[SevenNet-l3i5 (machine-learned potential)] Cs2Ga2As2O [C2/m, monoclinic]: volume = 28.3 Å³/atom